Calculated properties

## GdTa6Cl18 (R-3)
r²SCAN+rVV10 results
conduction-band effective mass: 24.00 m_e